| crystal | symmetry | method | remark | heat of formation [eV per atom] |
|---|---|---|---|---|
| Mg2PN3 | Cmc21 | DFT-LDA | doubtful: it includes the strain energy of another functional's geometry | -1.40 |
| Na2TeF6 | P-31m | r2SCAN meta-GGA | - | -2.55 |
| Mg2Zn2S3Te | R3m | LAK | doubtful: it includes the strain energy of another functional's geometry | -1.13 |
| cadmium mercury zinc selenide Cd2Hg2ZnSe5 | R3m | r²SCAN+rVV10 | - | -0.52 |
| Ta3NbCr8 intermetallic | P-4m2 | MS-PBEl | - | 0.04 |
| NbPtSi | P63mc | DFT (PBEsol) | - | -0.68 |
| AgMgInSe3 | Cm | PET-OMat-S (machine-learned potential) | - | -0.69 |
| Cs2AsBr5 | I4mm | SCAN+rVV10 | - | -1.49 |
| Ag2HgSnSe3S | Cm | BEEF-vdW | - | -0.22 |
| lithium tantalum oxide LiTaO2 | P63/mmc | DFT (PBEsol) | - | -2.49 |
| cesium thallium indium telluride Cs2TlInTe2 | Pm | r2SCAN meta-GGA | - | -0.78 |
| WSn2S2Se4 | P3m1 | MS-B86bl | doubtful: it includes the strain energy of another functional's geometry | -0.16 |
| Y2CBr2 | R-3m | rVV10 | - | -1.53 |
| calcium niobium tin oxide Ca3NbSn2O9 | P-3m1 | AM05 | - | -2.28 |
| barium lutetium oxide Ba3Lu2O7 | I4/mmm | r2SCAN meta-GGA | - | -3.00 |
| MgPb3SnS5 | R3m | DFT (PBEsol) | - | -0.69 |
| Zr3VRu4 intermetallic | Im-3m | HSE06 hybrid DFT | - | -0.76 |
| HfGeSe4 | I41/a | r2SCAN meta-GGA | - | -0.70 |
| Au2Al2Se3Te | C2 | AM05 | doubtful: it includes the strain energy of another functional's geometry | -0.37 |
| MgCdCu intermetallic | P4/nmm | PET-MAD-S 1.6 (machine-learned potential) | - | -0.05 |
| SnZrI4Cl2 | P-1 | HSE06 hybrid DFT | - | -1.13 |
| NaC2O2 | C2/m | r2SCAN meta-GGA | - | -1.11 |
| In2At3 | I41/amd | HSE06 hybrid DFT | - | -0.62 |
| Sr2Zn3 intermetallic | Immm | r2SCAN meta-GGA | - | -0.22 |
| Zr3PtPd2Al3 intermetallic | P-62m | r²SCAN-L | doubtful: it includes the strain energy of another functional's geometry | -0.82 |
| LaAu3Cu2 intermetallic | P6/mmm | DFT (PBEsol) | - | -0.37 |
| BiSbSeTe2 | P2/m | SCAN | doubtful: it includes the strain energy of another functional's geometry | -0.19 |
| magnesium scandium germanide Mg2ScGe | P4/mmm | rVV10 | - | -0.34 |
| Ba3MoO6 | C2/m | DFT (PBEsol) | - | -2.64 |
| ScCuAg2 intermetallic | P4mm | r2SCAN meta-GGA | - | -0.13 |
| zinc mercury oxide Zn4HgO5 | I4/m | mBEEF | - | -1.12 |
| magnesium calcium sulfide MgCaS2 | R-3m | DFT (PBEsol) | - | -1.84 |